Calculated properties

| crystal | space group | system | functional | remark | result |
|---|---|---|---|---|---|
| Ge2SbAuTe5 | P3m1 | +1% biaxial strain in the (0001) plane | PET-OMat-S (machine-learned potential) | - | E(ε) − E(0) 0.875 meV atom⁻¹; mean in-plane stress σ∥ (positive = tensile) 0.493 GPa |
| La₂AuCoSb₄ | P4̄m2 | - | DFT-LDA | - | N(E) within ~0.2 eV of EF 0.716 states/eV per atom; spin polarisation near the Fermi level -42.24 %; largest atomic spin magnetic moment 1.273 μB |
| RbFe2F7 | Cmmm | - | r²SCAN | - | largest atomic spin magnetic moment 4.250 μB |
| YTaAg₂Cu₈ | R3m | - | r²SCAN | - | computed electronic band gap 0.0 eV |
| HfMoCN | P3m1 | - | GGA-PBEsol | - | atomic volume 11 A^3/atom |
| Ag₅NiSn₂ | Pm | - | GGA-PBEsol | - | atomic volume 17 A^3/atom |
| VSSe | - | two-dimensional structure | GGA-PBEsol | doubtful | workfunction 5.3 eV |
| MgZnSSe | P3m1 | - | GGA-PBEsol | - | calculated density 3.709 g cm⁻³; average nearest-neighbor distance ⟨dNN⟩ 2.417 Å; cell length a 3.967 Å; c 19.78 Å; mean bond length between the Mg site and its 4 nearest neighbours 2.510 Å |
| Ti₃Si₃N₈ | P6̄ | - | GGA-PBE | - | me* 1.22 m_e |
| In2Al3N5 | R3m | on the lattice of Ga2Al3N5 | GGA-PBEsol | - | average nearest-neighbor distance ⟨dNN⟩ 1.850 Å; mean bond length between the In site and its 4 nearest neighbours 2.022 Å |
| ZnSnCSe | I2₁2₁2₁ | uniaxial [010] strain of -1.5% | PBEsol+U | - | atomic volume 19 A^3/atom |
| Ga₂TeSe | - | two-dimensional structure | DFT-LDA | doubtful | VBM depth below vacuum 5.2 eV |
| W₂MoSi₆ | Fmmm | - | GGA-PBEsol | - | atomic volume 13 A^3/atom |
| Ga₅AlN₆ | Cm | - | PET-MAD-S 1.6 (machine-learned potential) | - | polycrystalline shear modulus in the Voigt-Reuss-Hill approximation 112.8 GPa; VRH Young's modulus 283.0 GPa; VRH Poisson's ratio 0.255; HV (empirical estimate) 17.03 GPa; polycrystalline P-wave velocity 7.770 km s⁻¹; aggregate shear-wave velocity VS 4.458 km s⁻¹ |
| AgLiTa₂O₆ | Cmmm | under an applied pressure of 2 GPa | GGA-PBE | - | mh* (harmonic average over directions) 0.878 m_e |
| Ta₂Nb₅VN₈ | P3m1 | under an applied pressure of 3 GPa | r²SCAN | - | volumetric change -1.228 % |